Crystal & Space group & Case & Method & Remark & Result & lab value \\
\hline
chromium orthovanadate (CrVO$_4$) & Pmn2$_1$, #31 & - & AM05 & - & DOS near E$_F$ (about ±0.4 eV) 0.476 states/eV per atom; largest on-site spin moment 2.098 μB & CrVO4 (Cmcm): ordered moment 2.1 μB (for Cr, 4.2 K) \\
CoAl$_2$ & Fddd, #70 & - & PBEsol & - & DOS near E$_F$ (about ±0.4 eV) 0.631 states/eV per atom & - \\
ordered Ta$_{0.125}$Nb$_{0.875}$C & P2/m, #10 & - & PBEsol & - & DOS near E$_F$ (about ±0.4 eV) 0.353 states/eV per atom & - \\
Ni$_7$Si$_4$ & P-6m2, #187 & +1% (0001) biaxial strain, out-of-plane dimension fixed & WC & - & DOS near E$_F$ (about ±0.4 eV) 0.494 states/eV per atom & - \\
Fe$_5$CoNi$_2$B$_8$ & Pm, #6 & uniaxial [100] strain of +2% & PBEsol & - & DOS near E$_F$ (about ±0.4 eV) 0.631 states/eV per atom; spin polarization around the Fermi energy -47.60 %; largest on-site spin moment 1.064 μB; energy relative to the unstrained structure 1.991 meV atom⁻¹; tension-positive uniaxial stress 4.216 GPa & - \\
ordered W$_{0.25}$Mo$_{0.75}$N & P-6m2, #187 & - & LAK & - & DOS near E$_F$ (about ±0.4 eV) 0.517 states/eV per atom & - \\
Hf$_2$Zr$_3$TaN$_6$ & P3m1, #156 & (0001) biaxial strain, ε = -4.5% & LDA & - & DOS near E$_F$ (about ±0.4 eV) 0.323 states/eV per atom & - \\
ZrTa$_2$N$_3$ & C2/m, #12 & - & r2SCAN & - & DOS near E$_F$ (about ±0.4 eV) 0.375 states/eV per atom & - \\
NbW$_3$S$_3$Se$_5$ & Cm, #8 & uniaxial [001] strain of -1.5% & RPBE & doubtful & DOS near E$_F$ (about ±0.4 eV) 0.269 states/eV per atom & - \\
CaTi$_2$S$_4$ & I4$_1$/amd, #141 & - & LDA & - & DOS near E$_F$ (about ±0.4 eV) 0.756 states/eV per atom; spin polarization around the Fermi energy 24.02 %; largest on-site spin moment 0.401 μB & - \\
TaNb4CrN6 & P3m1 & +0.8% uniaxial strain along [11-20] & vdW-DF-cx & - & DOS near E$_F$ (about ±0.4 eV) 0.300 states/eV per atom; energy relative to the unstrained structure 1.095 meV atom⁻¹; tension-positive uniaxial stress 4.165 GPa & - \\
Nb$_2$WTiO$_8$ & Pm, #6 & - & LDA & - & DOS near E$_F$ (about ±0.4 eV) 0.487 states/eV per atom & - \\
Al$_3$B$_5$N$_8$ & P3m1, #156 & under an applied pressure of 1 GPa & r²SCAN+D4 & - & DOS near E$_F$ (about ±0.4 eV) 0.164 states/eV per atom & - \\
Nb$_3$Mn$_8$Al & P3m1, #156 & (0001) biaxial strain, ε = -3% & PBEsol & - & DOS near E$_F$ (about ±0.4 eV) 1.181 states/eV per atom & - \\
ZrNi4As2 & P42/mnm & - & PBEsol & - & DOS near E$_F$ (about ±0.4 eV) 0.721 states/eV per atom & - \\
Ir$_5$Pd$_3$Pb$_2$Ge$_2$ & Pmm2, #25 & under an applied pressure of 4.5 GPa & AM05 & - & DOS near E$_F$ (about ±0.4 eV) 0.626 states/eV per atom & - \\
Nb$_3$TiO$_8$ & P2/m, #10 & uniaxial [001] strain of -1.5% & PBEsol & - & DOS near E$_F$ (about ±0.4 eV) 0.477 states/eV per atom; energy relative to the unstrained structure 1.049 meV atom⁻¹; tension-positive uniaxial stress -1.888 GPa & - \\
MnFePt2 & Pmmm & - & PBEsol & - & DOS near E$_F$ (about ±0.4 eV) 0.684 states/eV per atom; largest on-site spin moment 3.529 μB & - \\
Ga2InB3As6 & P3m1 & - & r²SCAN+rVV10 & - & DOS near E$_F$ (about ±0.4 eV) 0.372 states/eV per atom & - \\
HfZrV2S8 & P2/m & no spin & PBEsol & doubtful & DOS near E$_F$ (about ±0.4 eV) 0.569 states/eV per atom & - \\
Zr$_7$C$_3$N$_4$ & C2/m, #12 & +1.6% (001) biaxial strain, out-of-plane dimension fixed & PBEsol & - & DOS near E$_F$ (about ±0.4 eV) 0.275 states/eV per atom & - \\
Sb$_2$GaN$_3$ & Cm, #8 & fixed In$_2$GaN$_3$ cell & PBEsol & - & DOS near E$_F$ (about ±0.4 eV) 0.229 states/eV per atom & - \\
BaZrNi$_{10}$ & P6/mmm, #191 & - & AM05 & - & DOS near E$_F$ (about ±0.4 eV) 1.204 states/eV per atom; spin polarization around the Fermi energy -32.61 %; largest on-site spin moment 0.373 μB & - \\
RbTaF$_3$ & Pm-3m, #221 & fixed RbVF$_3$ cell & PBE+rVV10L & doubtful: a missing or small moment may come from starting with too little spin, or none & DOS near E$_F$ (about ±0.4 eV) 0.829 states/eV per atom & - \\
In$_3$Au$_2$AlSb$_6$ & C222, #21 & - & PBE+D3 & - & DOS near E$_F$ (about ±0.4 eV) 0.473 states/eV per atom & - \\
Nb$_3$MoSi$_8$ & P2/m, #10 & fixed W$_3$MoSi$_8$ cell & LAK & - & DOS near E$_F$ (about ±0.4 eV) 0.251 states/eV per atom & - \\
NbSeTe & P3m1 & +1.5% biaxial strain in the (0001) plane & LDA & doubtful & DOS near E$_F$ (about ±0.4 eV) 0.758 states/eV per atom & - \\
Nb$_2$MoRu$_9$ & P4/mmm, #123 & (110) biaxial strain, ε = -4.5% & PBE & - & DOS near E$_F$ (about ±0.4 eV) 1.003 states/eV per atom; energy relative to the unstrained structure 114.3 meV atom⁻¹; average in-plane normal stress (+ tensile, − compressive) -28.60 GPa & - \\
LiCuZr$_4$Sb$_6$ & I-42m, #121 & uniaxial [110] strain of -2% & vdW-DF-cx & - & DOS near E$_F$ (about ±0.4 eV) 0.554 states/eV per atom; tension-positive uniaxial stress -1.485 GPa & - \\
Co$_3$NiSi$_8$ & R-3m, #166 & +1% [11-20] uniaxial strain, lateral dimensions fixed & LDA & - & DOS near E$_F$ (about ±0.4 eV) 0.288 states/eV per atom & - \\
antiperovskite Cr$_3$PtN & - & NM calculation & PBEsol & - & DOS near E$_F$ (about ±0.4 eV) 1.252 states/eV per atom; ΔE vs. ferromagnetic start 1.11 meV per Cr atom & - \\
LaBi$_2$ & Cmce, #64 & (010) biaxial strain, ε = -2% & PBEsol & - & DOS near E$_F$ (about ±0.4 eV) 0.457 states/eV per atom; energy relative to the unstrained structure 9.233 meV atom⁻¹; average in-plane normal stress (+ tensile, − compressive) -2.367 GPa & - \\